First-principles data

lithium beryllium chloride Li2BeCl4 (space group Pnma, no. 62)
functional: evGW0 from r2SCAN
minimum direct band gap (evGW0): 9.98 eV

barium bismuth arsenide Ba3BiAs (space group Pnma, no. 62)
functional: evGW0 from r2SCAN
minimum direct band gap (evGW0): 1.45 eV

Si2B11P (space group Cm)
functional: evGW0 from r2SCAN
minimum direct band gap (evGW0): 3.45 eV